[GGA-PBEsol] AlY₂ScN₄ in P2/m: compression modulus = 189 GPa
[GGA-PBEsol] LiGaSnS4 in I-4: compression modulus = 27 GPa
[GGA-PBEsol] ZnMgO₂ in P4̄m2: compression modulus = 133 GPa
[PET-OMat-S (machine-learned potential)] Sn₂PtFeNb₂ in I4̄2d: compression modulus = 167 GPa